DFT results

At the r2SCAN level, NbRuGa (space group P-62m) shows an interband contribution to ε2 at 0.5 eV of 24, an interband contribution to ε2 at 0.75 eV of 19, an interband contribution to ε2 at 1 eV of 17, an interband contribution to ε2 at 1.25 eV of 22, an interband contribution to ε2 at 1.5 eV of 32 and an interband contribution to ε2 at 2 eV of 39.
According to r2SCAN, RbAgPtF6 (rubidium silver platinum fluoride) (space group P312, no. 149) has an electron density-of-states effective mass of 13 mₑ, a conduction-band effective DOS at 300 K of 1.2e+21 per cm³, an energy separation to the next conduction band of 0.04 eV, a density-of-states mass md* for holes of 47 mₑ, an effective DOS Nv (T = 300 K) of 8.2e+21 per cm³ and a valence-band separation Ev1 − Ev2 of 0.00 eV.
At the r2SCAN level, V6MoFe5 intermetallic (space group Immm, no. 71) shows a net magnetization of 0.30 μB per atom.
According to r2SCAN, Ni2ZnAl2 intermetallic (space group P4/mbm, no. 127) has a ratio of absorption cross-section to particle volume for a small sphere suspended in water at wavelengths of 400 to 700 nm of 15 μm²/μm³ and a ratio of absorption cross-section to particle volume for a small sphere suspended in water at wavelengths of 700 to 1350 nm of 4.8 μm²/μm³.
According to r2SCAN, Sr2InGe (space group Amm2) has a spectral extent of optical hyperbolicity of 0.42 eV and an interband ε2 averaged over 800–2500 nm of 8.6.
According to r2SCAN, RbPb2F5 (rubidium lead fluoride) (space group Immm, no. 71) has an avg. Bader charge (Rb) of 0.91 e, an avg. Bader charge (Pb) of 1.57 e and an avg. Bader charge (F) of -0.81 e.
At the HSE06 level, C10H10N4O8U (space group P-1, no. 2) shows a theoretical band gap of 4.06 eV.
At the r²SCAN+rVV10 level, KLi2SbI6 (space group R-3, no. 148) shows an avg. Bader charge (K) of 0.83 e, an avg. Bader charge (Li) of 0.91 e, an avg. Bader charge (Sb) of 1.09 e and an avg. Bader charge (I) of -0.62 e.
At the r²SCAN+U level, ZnNiO(AsO4) (space group Pnma, no. 62) shows a first-neighbor distance r(As–O) of 1.67 Å, a first-neighbor distance r(Zn–O) of 1.86 Å and a first-neighbor distance r(Ni–O) of 1.87 Å.
At the r2SCAN level, AgZn4Ga5 (space group C2/m) shows a CIE L* of 93, an a* (CIELAB colour) of 0.00, a CIELAB yellow-blue coordinate b* of 0.00 and a colour coordinate C* (CIELAB) of 0.00.
At the r2SCAN level, Rb2Ni2NpS4 (rubidium nickel neptunium sulfide) (space group C2/m, no. 12) shows a first-neighbor distance r(Ni–S) of 2.31 Å, a first-neighbor distance r(Np–S) of 2.73 Å and a first-neighbor distance r(Rb–S) of 3.32 Å.
According to r²SCAN+rVV10 shifted to the HSE06 gap, InPSe2S2 (space group C2, no. 5) has a direct-transition absorption onset at α = 1 × 10⁴ cm⁻¹ of 3.18 eV, a theoretical absorption threshold measured from the band-gap energy of 0.44 eV, a direct-transition absorption onset at α = 10 × 10⁴ cm⁻¹ of 3.52 eV, an absorption coefficient at 589 nm from direct transitions of 0.00 per μm and a photovoltaic efficiency limit of a 0.5 μm film from direct optical transitions of 2.8 %.
At the r2SCAN level, K2OsO2(OH)4 (space group I4/mmm) shows an electron density-of-states effective mass of 7.5 mₑ, a conduction-band effective DOS at 300 K of 5.2e+20 per cm³, an energy separation to the next conduction band of 0.00 eV, a mh of 3.8 mₑ, a density-of-states mass md* for holes of 9.4 mₑ and an effective DOS Nv (T = 300 K) of 7.3e+20 per cm³.
According to r²SCAN+rVV10, RbZnUTe3 (rubidium zinc uranium telluride) (space group P21/m, no. 11) has a formation enthalpy of -0.97 eV/atom.
At the r²SCAN+rVV10 level, Ba3Ag2P4 (barium silver phosphide) (space group C2/m, no. 12) shows an EFG tensor eigenvalue Vzz for Ag of 16.7 ×10²¹ V/m² and an asymmetry parameter η of the Ag EFG tensor of 0.19.
At the r2SCAN level, BiAuOTe (space group P4/nmm, no. 129) shows an avg. Bader charge (Bi) of 1.65 e, an avg. Bader charge (Au) of -0.07 e, an avg. Bader charge (O) of -1.23 e and an avg. Bader charge (Te) of -0.34 e.
According to r2SCAN, FrRbSO4 (space group P3m1, no. 156) has a formation enthalpy of -1.99 eV/atom.
At the r²SCAN+rVV10 level, NaMg2InSe4 (sodium magnesium indium selenide) (space group I-42m, no. 121) shows a valence-band separation Ev1 − Ev2 of 0.00 eV.
According to r2SCAN, NbPd6Au5 intermetallic (space group Cmmm, no. 65) has a first-neighbor distance r(Nb–Pd) of 2.75 Å and a first-neighbor distance r(Pd–Au) of 2.75 Å.
According to r²SCAN+rVV10, Hg3Tl4O2 (mercury thallium oxide) (space group C2/m, no. 12) has an intraband plasma frequency of 0.44 eV, a r.m.s. Fermi speed of 2.71 ×10⁵ m/s, a λ × ρ0 of 758 ×10⁻¹⁶ Ω m², a ħω_p,min of 0.29 eV, a highest plasma frequency ωp in any direction of 0.50 eV and a product of resistivity and electron mean free path along the most favourable axis of 609 ×10⁻¹⁶ Ω m².
According to r2SCAN, Sr3SiP4 (space group Pnma, no. 62) has a formation enthalpy of -1.03 eV/atom.
At the r²SCAN+U shifted to the HSE06 gap level, NaMgNiAtO6 (space group P312) shows a refractive index in the long-wavelength limit of 1.89, a high-frequency dielectric constant ε∞ of 3.58, a real refractive index (589 nm) of 1.98, a static electronic birefringence of 0.210, a Δn at 589 nm of 0.266 and a direct-transition absorption onset at α = 1 × 10⁴ cm⁻¹ of 2.76 eV.
At the r2SCAN level, Sc4Zn2Ga5 intermetallic (space group P2/m, no. 10) shows a ρλ figure of merit along the worst transport axis of 20.0 ×10⁻¹⁶ Ω m².
According to r2SCAN, Fe2Pt6Au (space group C2/m) has a density of states at the Fermi level with spin-orbit coupling of 0.70 per eV per atom.